Simulation summary

compound & symmetry & theory & remark & formation enthalpy [eV atom⁻¹] \\
\hline
Mg$_{4}$Pd$_{2}$GaAl & P$\bar{6}$m2, no. 187 & GGA-PBEsol & - & -0.50 \\
SnWMoS$_{6}$ & Cm, no. 8 & r2SCAN+D3(BJ) & - & -0.64 \\
CsK5H4F2 & C2/m & HSE & - & -1.05 \\
Ga$_{2}$AlAs$_{3}$ & P31m, no. 157 & r2SCAN+rVV10 & - & -0.48 \\
Sc$_{4}$C$_{2}$SbTe & P$\bar{6}$m2, no. 187 & r²SCAN & - & -0.98 \\
Cd$_{3}$Hg$_{3}$S$_{2}$Se$_{4}$ & P1, no. 1 & GGA-PBEsol & - & -0.38 \\
ScGe & I41/amd & r²SCAN & - & -0.89 \\
Zr$_{4}$ZnInC$_{2}$ & P$\bar{6}$m2, no. 187 & BEEF-vdW & doubtful: it includes the strain energy of another functional's geometry & -0.63 \\
BaPt$_{2}$AsSb & P2$_{1}$/m, no. 11 & r2SCAN-L & doubtful: it includes the strain energy of another functional's geometry & -0.85 \\
CdHg6SeTeS5 & Cm & r2SCAN+D3(BJ)-ATM+SOC & doubtful: it includes the strain energy of another functional's geometry & -0.33 \\
BaSiS3 & C2/m & r²SCAN & - & -1.56 \\
Li$_{2}$ZnSi & F$\bar{4}$3m, no. 216 & GGA-PBEsol & - & -0.28 \\
PdAg & P$\bar{6}$m2, no. 187 & PET-MAD-S 1.6 (machine-learned potential) & - & -0.04 \\
Ba$_{2}$Pb$_{2}$HfZr$_{3}$O$_{12}$ & P$\bar{4}$m2, no. 115 & MS1 & doubtful: it includes the strain energy of another functional's geometry & -3.00 \\
Sr$_{2}$Au$_{2}$PAs & P$\bar{6}$m2, no. 187 & r2SCAN+SOC & doubtful: it includes the strain energy of another functional's geometry & -1.06 \\
PtAg & P$\bar{3}$m1, no. 164 & r2SCAN+SOC & doubtful: it includes the strain energy of another functional's geometry & 0.00 \\